compound; symmetry; case; theory; EA [eV]
TiHf2S6; P-31m; 2D form, 1 monolayer; HSE06 hybrid DFT; 5.17